DFT (PBEsol) gives Cd₂SSe (P4/mmm) (+2% biaxial strain parallel to (001)) (remark: doubtful) an electronic density of states near the Fermi level (within about 0.2 eV) of 0.120 states/eV per atom.
SevenNet-l3i5 (machine-learned potential) gives SiGe₃ (P4̄m2) (+2.4% biaxial strain parallel to (001)) an E(ε) − E(0) of 9.004 meV atom⁻¹ and an average in-plane stress (σxx + σyy)/2 (tensile > 0) of 2.567 GPa.
SevenNet-l3i5 (machine-learned potential) predicts that ScAlP₂ (P4/mmm) has a cell volume per atom of 17.6 Å³/atom.
DFT (PBE) gives Mn3AlC (Pm-3m) (-0.8% uniaxial strain along [110]) a density ρ of 6.191 g/cm³, a mean nearest-neighbour distance of 2.051 angstrom, a distance from aluminum to the closest atom in its first coordination shell of 2.666 angstrom, a largest Al–ligand distance in the first coordination shell of 2.696 angstrom and an avg. transverse strain εT of 0.219 %.